Simulation summary

With HSE06+D3(BJ), we obtain for aluminum telluride (P3m1) a calculated smallest direct gap of 1.637 eV. In the lab, Al2Te3 (hexagonal, P63mc) shows a band gap of 2.3 eV.
With HSE06 hybrid DFT, we obtain for Cs2KBP2 (I4/mmm) a calculated smallest direct gap of 1.668 eV.